- TaNi2TeSe (Pnma, orthorhombic): r²SCAN+rVV10 formation energy per atom -0.50 eV per atom
- LaS3 (Cmcm): r²SCAN+D4 formation energy per atom -1.33 eV per atom
- YAg16Ga8Al7Se32 (I-4): HSEsol formation energy per atom -0.68 eV per atom
- Pd4CuGa (Cmmm): r2SCAN formation energy per atom -0.40 eV per atom
- LiZr4N5 (I4/m, tetragonal): r2SCAN formation energy per atom -1.82 eV per atom
- V5Mn4Os (P4/mmm): r2SCAN formation energy per atom -0.25 eV per atom
- Al32O (P-43m), no spin: r2SCAN formation energy per atom -0.11 eV per atom
- Hf2Fe3Co (P6_3/mmc, hexagonal): r2SCAN formation energy per atom -0.26 eV per atom